Formula & Symmetry & System & Method & Result \\
\hline
Bi$_{2}$SnZn & I$\bar{4}$2d, No. 122 & +1.5% strain along the [001] axis, no transverse cell relaxation & HISS & average DOS within approximately ±0.2 eV of the Fermi level 0.013 states/eV per atom; total energy per atom referenced to zero strain 1.491 meV per atom; uniaxial tensile stress (negative in compression) 0.939 GPa \\
W2NbIr & P42/mmc & - & HSE06 & average DOS within approximately ±0.2 eV of the Fermi level 0.883 states/eV per atom \\
HfCoGe & P4/nmm & - & r²SCAN & average DOS within approximately ±0.2 eV of the Fermi level 0.718 states/eV per atom \\
Ru$_{3}$V$_{2}$ & I4/mmm, No. 139 & - & PBEsol+SOC & average DOS within approximately ±0.2 eV of the Fermi level 0.848 states/eV per atom \\
ordered SnS$_{1.5}$Te$_{0.5}$ & P3m1, No. 156 & at the lattice parameters of Zr$_{2}$S$_{3}$Te & revTPSS & average DOS within approximately ±0.2 eV of the Fermi level 0.231 states/eV per atom \\
Cu$_{5}$Sn & C2, No. 5 & - & PBEsol & average DOS within approximately ±0.2 eV of the Fermi level 0.287 states/eV per atom; polarization-averaged intraband plasma energy 6.753 eV; ρ × λ (directional average) 9.818 10⁻¹⁶ Ω m² \\
AlRhZn$_{2}$ & I$\bar{4}$m2, No. 119 & - & HSE06 & average DOS within approximately ±0.2 eV of the Fermi level 0.255 states/eV per atom; average Fermi velocity 7.683 10⁵ m/s; shear modulus (VRH average) 61.96 GPa; isotropic Young's modulus in the Voigt–Reuss–Hill (VRH) scheme 162.6 GPa; elastic modulus C$_{11}$ 191.1 GPa; elastic modulus C$_{12}$ 155.9 GPa \\
HfS$_{3}$SeW & P3m1, No. 156 & - & HSE06 & average DOS within approximately ±0.2 eV of the Fermi level 0.198 states/eV per atom \\